Computed values

With r²SCAN+rVV10, we obtain for Te(SiMe3)2 adsorbed on bare Cu(111) (coverage 0.67 per nm², intact) a d_min(Te_ads-Cu_surf) of 2.67 angstrom, a maximum change in Si–Te bond length upon adsorption of 0.081 angstrom and a maximum change in Si–C bond length upon adsorption of -0.013 angstrom.